According to r2SCAN meta-GGA, a Ga atom (neighbours O at 1.80, 1.83, 1.86 and 1.89 Å; nearest metal Ga at 3.13 Å; 2.51 Å from the defect) at interstitial H (charge +1; as a hydroxyl; nearest metals Ga at 2.5 Å, In at 2.7 Å, In at 3.0 Å, In at 3.3 Å and Zn at 3.5 Å) in amorphous In-Ga-Zn-O (In:Ga:Zn = 2:1:1) (remark: not checked against measurements; a learned potential made the glass; without the cell's charged background, about 0.2 eV higher per unit of positive charge; with the core hole its sign may differ) has an initial-state Ga 1s core-level shift (CLS) from the mean Ga binding energy in the defect-free film of 0.42 eV and a defect-induced initial-state shift in the Ga 1s binding energy of the same atom of 0.41 eV.
According to r2SCAN meta-GGA, a Ga atom (bonded to 4 O; 4.00 Å from the defect) at an O vacancy (charge 0; the missing O was bonded to 1 In, 1 Ga and 2 Zn; nearest metals In at 1.9 Å, Zn at 2.0 Å, Zn at 2.2 Å, Ga at 2.3 Å and Zn at 3.6 Å) in amorphous InGaZnO4 of low density (5.53 g/cm³) (remark: not checked against measurements; a learned potential made the glass; with the core hole its sign may differ) has an initial-state Ga 1s core-level shift (CLS) from the mean Ga binding energy in the defect-free film of 0.26 eV and a defect-induced initial-state shift in the Ga 1s binding energy of the same atom of 0.13 eV.